Computed values

Calculations on Ti3Pt7Cu4 [Cmmm] with DFT-r2SCAN yield a ρ of 14.83 g cm⁻³, an energy relative to the most stable decomposition products of 94 meV/atom, an E_coh of 5.60 eV atom⁻¹ and a DOS at the Fermi level of 0.32 per eV per atom. Calculations on La5SiTe4 [I4/m] with r2SCAN+rVV10 yield a ρ of 6.17 g cm⁻³, an energy relative to the most stable decomposition products of 9 meV/atom, an E_coh of 5.29 eV atom⁻¹ and a DOS at the Fermi level of 0.54 per eV per atom. Calculations on CsNaZnGeP4 [I-4] with r2SCAN+rVV10 yield a ρ of 3.34 g cm⁻³, an energy relative to the most stable decomposition products of 85 meV/atom and an E_coh of 3.10 eV atom⁻¹. Calculations on BaSi5BO2N7 [P1] with DFT-r2SCAN yield a ρ of 3.86 g cm⁻³, an energy relative to the most stable decomposition products of 69 meV/atom and an E_coh of 6.09 eV atom⁻¹.